Task: estimate the LDA result for Sn in Si(001) under +3.65% strain exposed to Sb at Δμ_Sb = −0.44 eV.
Answer: specific surface energy 0.864 J/m2, threshold chemical potential for clearing -0.960 eV, average surface stress σ_s 0.411 N/m, distance to the nearest phase boundary 0.47 eV and ΔE_seg -0.289 eV

Q: What does r2SCAN meta-GGA give for Cs2Li3GaO4 (space group No. 72)?
A: The formation enthalpy is -1.9 eV per atom.

Task: estimate the HSE06 hybrid DFT result for Si(111) with 1/3 ML each of H, OH and SH under +2.8% strain.
Answer: ionisation energy 5.15 eV and E_ea 4.21 eV

Q: What does r2SCAN meta-GGA give for Hf4CS (space group Pnma)?
A: The mass density is 11.77 g/cm3, the ΔE vs. competing phases is 104 meV/atom, the cohesion energy is 6.89 eV per atom and the density of states at the Fermi energy is 0.59 per eV per atom.

Q: What does r2SCAN+rVV10 give for the (01-11) surface of BaMg2Sb2 (space group P-3m1)?
A: The γ_surf is 0.5 J/m2.

Task: estimate the r2SCAN+rVV10 result for CuBeBr3 (space group No. 12).
Answer: net magnetization 0.0 μB per atom

Q: What does r2SCAN meta-GGA give for Sr4MgRe2O12 (space group No. 166)?
A: The calculated minimum vertical gap between the valence and conduction bands is 2.32 eV.

Q: What does PBE give for Cu/Rh(111) at +2% strain, 400 °C, 10000 Pa?
A: The lowest energy of exchange with the subsurface layer is 0.43 eV, the O + H reaction barrier is 1.10 eV and the log10(cleaning time/s) is -3.87.

Q: What does r2SCAN+rVV10 give for ZrRhGe (space group No. 62)?
A: The atomic volume is 17 Å^3/atom.

Q: What does r2SCAN meta-GGA give for the Mg3Au(20-21) surface (space group No. 194)?
A: The workfunction is 3.4 eV.

Task: estimate the a learned potential (on structures that it relaxed and DFT didn't) result for KBaCa2Sb2F (space group No. 63) (ion: Ca, by: vacancy, directions: 1).
Answer: E_m for Ca vacancy migration (ML potential) 0.31 eV

Q: What does r2SCAN meta-GGA give for wulfenite (PbMoO4) (space group I41/a)?
A: The mass density is 6.79 g/cm3, the ΔE vs. competing phases is -87 meV/atom and the cohesion energy is 5.28 eV per atom.
In experiments on it, the density is 6.92 g/cm³ (wulfenite, 298 K).